NbMo3S8 (R3m) by r²SCAN+D3(BJ) => ρ_calc 4.908 g/cm^3, average nearest-neighbor distance ⟨d_NN⟩ 2.408 Å, unit-cell edge length a 6.451 Å, c-axis lattice parameter 17.95 Å, average distance from Mo to its 6 nearest neighbors 2.406 Å, average distance from Nb to its 6 nearest neighbors 2.440 Å